Computed values

formula	system	functional	remark	zero-point vibrational correction to the heat of solution at the most favorable site, from Br2 gas [eV]
single Br atom inserted into amorphous Ti35Si22N43	results from individual cells averaged	r2SCAN	not checked against measurements; a site's energy may be too low, if the glass itself settled; a most stable site has a host atom moved to another place, and a lower one may have been missed; the glass itself settled at a site, which makes this unsure; a learned potential made the glass	0.02